First-principles data

SiH3(NMe2) adsorbed on TiN(111), with a full layer of O in the places of the next N, coverage 1.08 per nm², intact by vdW-DF2 (remark: an idealized termination; a bond of the surface opens) -> min. d(N–Ti), adsorbate N to surface Ti 2.17 Å
NH2 adsorbed on bare anatase TiO2(101), coverage 0.86 per nm², intact by r²SCAN+rVV10 -> min. d(N–Ti), adsorbate N to surface Ti 2.23 Å, largest Δd(N-H) on adsorption -0.007 Å